DFT-PBEsol run on Mo3AlGa2Sb3 [Fmm2], -0.8% biaxial strain parallel to (100) finished: density of states within about 0.2 eV of the Fermi level = 0.150 states/eV per atom, energy relative to the unstrained cell = 2.562 meV/atom, mean in-plane stress, positive in tension = -3.142 GPa
DFT-PBEsol run on corundum-type Ga2O3, -3.6% biaxial strain parallel to (10-10) finished: energy relative to the unstrained cell = 30.14 meV/atom, mean in-plane stress, positive in tension = -14.11 GPa
r²SCAN+D3(BJ)-ATM run on ZrTiMoPd [F-43m] finished: density of states within about 0.2 eV of the Fermi level = 0.441 states/eV per atom, mean Fermi velocity = 3.825 10⁵ m/s, Drude plasma energy (mean over directions) = 3.388 eV, resistivity times mean free path, ρλ (mean over directions) = 19.21 10⁻¹⁶ Ω m²
PET-MAD-S 1.6 (machine-learned potential) run on BaPdAlGa [R3m] finished: volume = 25.2 Å³ per atom
DFT (LDA) run on Ba2SrCl6 [P-62m] (remark: without LO-TO splitting) finished: highest zone-center phonon = 243 cm⁻¹
DFT-r2SCAN run on ordered MoS1.5Se0.5 [Pm] (remark: doubtful: it includes the strain energy of another functional's geometry) finished: formation energy = -0.77 eV per atom
DFT-PBEsol run on MnCo2Pb [Fm-3m] finished: elastic Debye temperature = 337.6 K
PET-OMat-S (machine-learned potential) run on HfMoGa [I4mm] finished: shear modulus (Hill average) = 69.84 GPa, Young's modulus (Hill average) = 182.0 GPa, elastic constant C11 = 225.7 GPa, elastic constant C12 = 140.8 GPa, elastic constant C13 = 103.5 GPa, elastic constant C33 = 238.4 GPa
DFT-PBEsol run on Ga2Al5As5P2 [R3m] finished: hole mass (harmonic mean over directions) = 0.240 m_e, shear modulus (Hill average) = 42.33 GPa, Young's modulus (Hill average) = 106.9 GPa, elastic constant C11 = 138.9 GPa, elastic constant C12 = 46.41 GPa
evGW0@r²SCAN run on Al2NP [Pmn21] finished: computed smallest direct gap = 1.599 eV
r²SCAN+D3(BJ) run on WReS3Te [P3m1] finished: lattice constant a = 3.195 Å, lattice constant c = 13.06 Å, density = 8.540 g/cm³, mean distance to the nearest neighbour = 2.452 Å, shortest distance from S to its first shell of neighbours = 2.346 Å, longest distance from S to its first shell of neighbours = 2.411 Å
DFT-PBEsol run on CuSiSbS [R3m] finished: formation energy = -0.16 eV per atom
GAM run on LaIrAu [P-6m2] (remark: doubtful: it relaxed to a cell whose proportions differ from the given one's by over 8%) finished: elastic constant C44 = 23.33 GPa, Drude plasma energy (mean over directions) = 2.857 eV, Drude plasma energy (in the basal plane) = 3.231 eV, Drude plasma energy (along c) = 1.900 eV, resistivity times mean free path, ρλ (mean over directions) = 20.49 10⁻¹⁶ Ω m², resistivity times mean free path, ρλ (in the basal plane) = 16.09 10⁻¹⁶ Ω m²
rVV10 run on BaSrPb4As4 [P2/m] finished: shear modulus (Hill average) = 20.47 GPa, Young's modulus (Hill average) = 51.31 GPa, Poisson's ratio (Hill average) = 0.253, longitudinal speed of sound in a polycrystal = 2.984 km/s, transverse speed of sound in a polycrystal = 1.715 km/s, elastic Debye temperature = 178.1 K
PBEsol+D3(BJ) run on ordered Lu2Te1.5S1.5 [Pm] finished: electron effective mass = 0.46 electron masses
PET-OMat-S (machine-learned potential) run on MoCoAl5 [P4/mmm] finished: shear modulus (Hill average) = 66.64 GPa, Young's modulus (Hill average) = 171.4 GPa, elastic constant C11 = 193.3 GPa, elastic constant C12 = 98.81 GPa, elastic constant C13 = 99.97 GPa, elastic constant C33 = 220.2 GPa
PET-OMAD-S+D3(BJ) (machine-learned potential) run on HfSn2S4Se2 [Cm] finished: volume = 21.9 Å³ per atom
DFT-r2SCAN run on Ca3EuSn8 [P-3m1] finished: bulk modulus = 41 GPa
DFT-r2SCAN run on Zr2Si [I4/mcm] finished: phonon-limited resistivity at 300 K = 20.2 μΩ cm; vs observed: resistivity 49.4 μΩ cm (tetragonal)
DFT-r2SCAN run on Ba2Pd2SiGe5 [Amm2] (remark: without LO-TO splitting) finished: highest zone-center phonon = 269 cm⁻¹
vdW-DF-cx run on Ge2Si [I-4m2], shear strain of +3% between the [001] and [110] directions finished: computed smallest direct gap = 0.418 eV
r²SCAN+D3(BJ)-ATM run on ordered In1.5Ga0.5Se3 [R3] finished: volume = 24.4 Å³ per atom
DFT-r2SCAN run on Pb2Hg4Se3S3 [P1] finished: volume = 29.5 Å³ per atom
r²SCAN+D3(BJ) run on SnSiC [Imm2] finished: formation energy = 0.56 eV per atom
DFT-PBEsol run on Cd2Ge2AsP3 [C2] finished: electron effective mass = 0.05 electron masses
DFT-r2SCAN run on L12 ZrRh3 [Pm-3m], +3.6% biaxial strain in the (111) plane finished: lowest optical phonon at the zone centre (negative if imaginary) = 114.2 cm⁻¹
vdW-DF3-opt1 run on AgAl7 [Fm-3m] finished: volume = 16.4 Å³ per atom
MACE-MPA-0 (machine-learned potential) run on CsRbY2O4 [P-6m2] finished: volume = 18.3 Å³ per atom
MACE-MPA-0 (machine-learned potential) run on Pb4SnTe5 [R-3m], -3% (0001) biaxial strain, out-of-plane dimension fixed finished: lowest optical phonon at the zone centre (negative if imaginary) = 33.32 cm⁻¹
optB88-vdW run on La6AsP3Se2 [C2] (remark: doubtful: it includes the strain energy of another functional's geometry) finished: energy of mixing from La3As2Se and La3P2Se in the Immm structure = 1.448 meV/atom
SevenNet-l3i5 (machine-learned potential) run on BaMgCu2 [R3m] finished: volume = 25.1 Å³ per atom
DFT (LDA) run on Cu2ZnSnSe3Te [Cm], -2.4% biaxial strain parallel to (001) finished: density of states within about 0.2 eV of the Fermi level = 0.100 states/eV per atom